NbPtAu(001) surface [Cmcm, no. 63], film 9.2 angstroms in thickness by PBEsol -> γ_surf 2.13 J/m^2
NbPtSi [Pnma, no. 62], Ta incorporated on the Nb sublattice (Ta(Nb)), 1/8 substitution by vdW-DF2 -> substitutional energy 0.34 eV
Nb3ReSe8, atomically thin sheet by PBEsol -> work function φ 5.33 eV
B4AlP3As2 [Imm2, no. 44] by r2SCAN -> formation energy -0.27 eV/atom
KSrBr3 [R-3, no. 148], neutral Br-site vacancy (V(Br)), 30 atoms per supercell by PBEsol -> total spin moment per cell 1 μ_B, largest atomic spin magnetic moment 0.056 μ_B
Y2Pd6B [Fm-3m, no. 225], Zn incorporated on the Pd sublattice (Zn(Pd)), 1/24 substitution by r2SCAN -> DOS within ~0.4 eV of EF 0.388 states/eV per atom
CsCl-type LaAg by HSE06 -> DOS within ~0.2 eV of EF 0.632 states/eV per atom, average electron speed at the Fermi level 6.671 10⁵ m/s
La6In2N [Fm-3m] by LDA -> DOS within ~0.2 eV of EF 0.879 states/eV per atom
SbN2Te2 [P-1], neutral Sb vacancy, 35-atom cell, from the pure elements by r2SCAN (remark: doubtful: it includes the strain energy of another functional's geometry) -> ΔEf 0.37 eV
ordered W1.5Mo1.5Al [R32, no. 155] by EAM (force field) (remark: without LO-TO splitting) -> maximum zone-center phonon frequency (no LO-TO splitting) 310 1/cm
KNaLiAu3P2 [R3m, no. 160] by PBEsol -> maximum phonon frequency at Γ (simulation cell) 367.6 1/cm
CaIr2Sn2 [P4/nmm, no. 129], neutral Ir-on-Sn antisite (Ir(Sn)) (4-fold site), 30 atoms per supercell by HSE06 -> DOS within ~0.4 eV of EF 0.383 states/eV per atom
ReO3(10-10) surface [P6/mmm, no. 191], film 9.3 angstroms in thickness by HSE12s+SOC -> work function φ 7.25 eV; vs expt.: ReO3 (Pm-3m): work function 6.75 eV (polycrystalline thin film)
Ga2AlBAs4(11-20) surface [R3m, no. 160], film 9.6 angstroms in thickness by HSE06 -> calculated Eg^dir 1.487 eV
In4AlP2As3(010) surface [Cm, no. 8], film 6.3 angstroms in thickness by HSE06 -> calculated energy band gap 1.16 eV
RuAl2 [I4/mmm], Pb substituting for Ru, 1 in 16 by TM (remark: doubtful: it includes the strain energy of another functional's geometry) -> substitutional energy 5.43 eV